DFT results

TiAgZn3P4 (space group P-43m), substitutional Te impurity at the P site, 1 in 16 by DFT-r2SCAN -> unit-cell parameter a 5.655 Å, mean dopant–neighbour distance over the 5 closest atoms 2.778 Å, lattice volume change on a per-atom basis 1.628 %
fcc Cu, (110) surface plane, 6.3 Å film by DFT-PBE (remark: doubtful) -> electronic DOS in a window of about ±0.2 eV centered on the Fermi energy 0.351 states/eV per atom